Calculated properties

r2SCAN+rVV10 gives CsRb2InSb2 (space group Ibam) a mean atoms-in-molecules (AIM) basin volume for Cs of 42.5 Å3, a mean atoms-in-molecules (AIM) basin volume for Rb of 34.0 Å3, a mean atoms-in-molecules (AIM) basin volume for In of 25.8 Å3 and a mean atoms-in-molecules (AIM) basin volume for Sb of 59.4 Å3.
r2SCAN gives AlGa₄Ag₃Ca₂ (space group P4̄m2, #115) a mean atoms-in-molecules (AIM) basin volume for Ca of 14.7 Å3, a mean atoms-in-molecules (AIM) basin volume for Ag of 24.3 Å3, a mean atoms-in-molecules (AIM) basin volume for Ga of 21.6 Å3 and a mean atoms-in-molecules (AIM) basin volume for Al of 13.6 Å3.
r2SCAN+rVV10 gives NpTlK₂S₄ (space group P2/m, #10) a mean atoms-in-molecules (AIM) basin volume for K of 21.6 Å3, a mean atoms-in-molecules (AIM) basin volume for Tl of 27.9 Å3, a mean atoms-in-molecules (AIM) basin volume for Np of 19.1 Å3 and a mean atoms-in-molecules (AIM) basin volume for S of 32.2 Å3.
r2SCAN+rVV10 predicts that C₁₄H₈N₂O₄ (space group Pc, #7) has a mean atoms-in-molecules (AIM) basin volume for C of 9.7 Å3, a mean atoms-in-molecules (AIM) basin volume for H of 6.1 Å3, a mean atoms-in-molecules (AIM) basin volume for O of 17.8 Å3 and a mean atoms-in-molecules (AIM) basin volume for N of 9.1 Å3.
r2SCAN predicts that HgRu2O6 (space group P-31m) has a mean atoms-in-molecules (AIM) basin volume for Hg of 17.9 Å3, a mean atoms-in-molecules (AIM) basin volume for Ru of 10.0 Å3 and a mean atoms-in-molecules (AIM) basin volume for O of 12.3 Å3.
r2SCAN gives ordered SrGe₀.₇₅Si₀.₂₅ (space group Pmm2, #25) a mean atoms-in-molecules (AIM) basin volume for Sr of 21.5 Å3, a mean atoms-in-molecules (AIM) basin volume for Ge of 35.7 Å3 and a mean atoms-in-molecules (AIM) basin volume for Si of 35.0 Å3.
r2SCAN predicts that Ga₆Hf₁₀N (space group P3̄1m, #162) has a mean atoms-in-molecules (AIM) basin volume for Hf of 16.1 Å3, a mean atoms-in-molecules (AIM) basin volume for Ga of 22.6 Å3 and a mean atoms-in-molecules (AIM) basin volume for N of 12.5 Å3.
r2SCAN+rVV10 predicts that C₁₀H₇ClN₄ (space group P1̄, #2) has a mean atoms-in-molecules (AIM) basin volume for C of 9.4 Å3, a mean atoms-in-molecules (AIM) basin volume for H of 5.9 Å3, a mean atoms-in-molecules (AIM) basin volume for N of 13.5 Å3 and a mean atoms-in-molecules (AIM) basin volume for Cl of 29.9 Å3.
r2SCAN gives Al₂PdTa (space group P4/mmm, #123) a mean atoms-in-molecules (AIM) basin volume for Ta of 20.1 Å3, a mean atoms-in-molecules (AIM) basin volume for Pd of 21.5 Å3 and a mean atoms-in-molecules (AIM) basin volume for Al of 9.9 Å3.
r2SCAN+U predicts that Cs2KUBr6 (space group Fm-3m) has a mean atoms-in-molecules (AIM) basin volume for Cs of 47.1 Å3, a mean atoms-in-molecules (AIM) basin volume for K of 20.0 Å3, a mean atoms-in-molecules (AIM) basin volume for U of 22.2 Å3 and a mean atoms-in-molecules (AIM) basin volume for Br of 47.5 Å3.
r2SCAN+rVV10 predicts that Y₆Se₅ (space group C2/m, #12) has a mean atoms-in-molecules (AIM) basin volume for Y of 19.7 Å3 and a mean atoms-in-molecules (AIM) basin volume for Se of 31.3 Å3.
r2SCAN predicts that Sn₂CuHf₆ (space group P6̄2m, #189) has a mean atoms-in-molecules (AIM) basin volume for Hf of 18.3 Å3, a mean atoms-in-molecules (AIM) basin volume for Cu of 20.7 Å3 and a mean atoms-in-molecules (AIM) basin volume for Sn of 28.9 Å3.
r2SCAN predicts that Cu2InSe2S (space group Cc) has a mean atoms-in-molecules (AIM) basin volume for Cu of 14.5 Å3, a mean atoms-in-molecules (AIM) basin volume for In of 19.9 Å3, a mean atoms-in-molecules (AIM) basin volume for Se of 28.3 Å3 and a mean atoms-in-molecules (AIM) basin volume for S of 25.8 Å3.
r2SCAN predicts that SrAg2RuF8 (space group P2/m) has a mean atoms-in-molecules (AIM) basin volume for Ag of 19.7 Å3, a mean atoms-in-molecules (AIM) basin volume for Sr of 17.2 Å3, a mean atoms-in-molecules (AIM) basin volume for Ru of 10.7 Å3 and a mean atoms-in-molecules (AIM) basin volume for F of 13.6 Å3.
r2SCAN predicts that Co₂FeLa (space group R3̄m, #166) has a mean atoms-in-molecules (AIM) basin volume for La of 23.9 Å3, a mean atoms-in-molecules (AIM) basin volume for Fe of 16.8 Å3 and a mean atoms-in-molecules (AIM) basin volume for Co of 16.5 Å3.
r2SCAN gives TaCuAg₂S₄ (space group Pmn2₁, #31) a mean atoms-in-molecules (AIM) basin volume for Ag of 21.4 Å3, a mean atoms-in-molecules (AIM) basin volume for Cu of 13.8 Å3, a mean atoms-in-molecules (AIM) basin volume for Ta of 14.9 Å3 and a mean atoms-in-molecules (AIM) basin volume for S of 25.5 Å3.